First-principles data

Formula, Space group, Functional, Result
MgZnSiGeO₆, No. 146, MACE-MPA-0 (machine-learned potential), elastic tensor component C44 54.52 GPa; highest Γ-point phonon frequency of the simulation cell 706.9 cm-1; mixing energy relative to MgZnGe₂O₆ and MgZnSi₂O₆ in the R3 structure 3.164 meV per atom; VRH Poisson's ratio 0.291; polycrystalline longitudinal sound velocity 7.599 km/s; polycrystalline shear wave velocity 4.128 km/s
InAlO₃, No. 155, GGA-PBEsol, elastic tensor component C44 83.00 GPa; VRH Poisson's ratio 0.305; polycrystalline longitudinal sound velocity 7.346 km/s; polycrystalline shear wave velocity 3.892 km/s; Debye temperature from elastic constants 589.7 K
NaLaO₂, No. 141, GGA-PBE, elastic tensor component C44 39.03 GPa; VRH Poisson's ratio 0.308; polycrystalline longitudinal sound velocity 5.235 km/s; polycrystalline shear wave velocity 2.758 km/s; Debye temperature from elastic constants 359.4 K
Mg₄Al₃In, No. 166, PET-MAD-S 1.6 (machine-learned potential), elastic tensor component C44 30.78 GPa; highest Γ-point phonon frequency of the simulation cell 297.0 cm-1; mixing energy relative to MgAl and MgIn in the R3̄m structure 15.46 meV per atom; VRH Poisson's ratio 0.271; polycrystalline longitudinal sound velocity 5.378 km/s; polycrystalline shear wave velocity 3.016 km/s